Simulation summary

Task: estimate the PBE result for TaSi (Fm-3m).
Answer: lattice parameter a 5.152 Å, density ρ 10.15 g cm⁻³, mean distance to the closest neighbouring atom 2.576 Å and average nearest-neighbor distance around Si (CN = 6) 2.576 Å